formula	system	method	remark	result
HCOOH(ad) → HCOO(ad) + H(ad) on Cp/Ir(211) (Cp precoverage 1.6 × 10¹⁴ cm⁻²)	A = 1.82 nm²	harmonic transition-state theory on r2SCAN+rVV10//rev-vdW-DF2	the same calculation in rev-vdW-DF2 missed its lab check on clean surfaces' barriers	base-10 logarithm of the forward reaction rate constant in s⁻¹ at 200 °C 12.7; base-10 logarithm of the forward reaction rate constant in s⁻¹ at 300 °C 12.7; base-10 logarithm of the forward reaction rate constant in s⁻¹ at 400 °C 12.8; log10 of the reverse rate constant in s⁻¹ at 300 °C, per site at unit coverages 0.4
Ge	In at a substitutional site next to In at a substitutional site, spin-polarized, total moment 0 μB at charge state 0 and 1 μB at charge state -1	HSE06	the pair isn't bound at some charges; such barriers missed their lab check, and real ones can be far lower	non-radiative electron-capture barrier by Marcus theory, starting from charge state 0 0.22 eV; non-radiative hole-capture barrier by Marcus theory, starting from charge state -1 0.04 eV
amorphous InGaZnO4 of low density (5.24 g/cm³)	Zn atom (neighbours O at 1.86 and 1.97 Å; H at 1.57 Å; nearest metal Ga at 2.99 Å; 1.57 Å from the defect) at an O vacancy with one H 3.7 Å away (charge -1; as H on metal; the missing O was bonded to 1 In and 2 Zn; the metals nearest to the vacant site are In at 1.7 Å, Zn at 1.8 Å, Zn at 1.9 Å, Zn at 2.5 Å and Zn at 3.2 Å)	HSE06 ΔSCF on r2SCAN geometries	not checked against measurements; a learned potential made the glass; metals trap two of the electrons, and in HSE06 such forms are almost never as stable as charge +1; without the cell's charged background, about 0.2 eV higher per unit of positive charge	Zn 2p XPS binding energy shift vs. the mean over Zn atoms in the defect-free film 0.55 eV
clean AlN(10-10)	F atom (in C4F3; bonded to C; F-C 1.34 Å; one of 2 alike) of reacted hexafluorobutadiene (split into 3 × F (on Al) and C4F3 (on Al and N)), adsorption density 1.08 nm⁻²	PBEsol ΔSCF on r2SCAN+rVV10 geometries	its lab check passed, but had no case like this; other products may be lower	F 1s BE (vs. E_vac of the adsorbate-free surface, one-point calibration to experiment) 691.14 eV
V_O+N near the interface of Al2O3 and As-terminated GaAs(001)	1.8 Å from the upper As-terminated (001) face of GaAs, interface 1, into amorphous Al2O3	HISS	one site in one model; shallow levels aren't counted	sole stable charge state within the GaAs band gap -1 e
indium zinc oxide (amorphous, 1 In per 1 Zn)	10 non-hydroxyl O atoms (those within 4 Å of the defect) at interstitial H (charge -1; as a hydroxyl; nearest metals In at 2.2 Å, Zn at 2.3 Å, Zn at 2.3 Å, Zn at 2.5 Å and Zn at 2.8 Å)	r2SCAN	not checked against measurements; a learned potential made the glass; it may ionize in a larger cell; metals trap two of the electrons, and in HSE06 such forms are almost never as stable as charge +1; without the cell's charged background, about 0.2 eV higher per unit of positive charge	mean initial-state chemical shift in O 1s binding energy with respect to the same sites in the defect-free host -0.05 eV
amorphous Ga-Zn oxide (Ga:Zn = 1:2)	Zn atom (bonded to 4 O at 1.91 to 2.20 Å), defect-free, quenched sample 3	r2SCAN with semicore states	such values missed their lab check; a learned potential made the glass	QCC C_Q for Zn-67 21.1 MHz
the reaction SiH4* → SiH3* + H* on Ru/Si-terminated CsCl-type RuSi(110) precovered with 6.2 CO per nm²	0.97 nm² cell	harmonic transition-state theory on rev-vdW-DF2	this method missed its lab check on clean surfaces' barriers	log10 of the reverse rate constant in s⁻¹ at 300 °C, per site at unit coverages 4.8; log10 of the reactive sticking coefficient at 300 °C, neglecting site blocking by the layer -0.4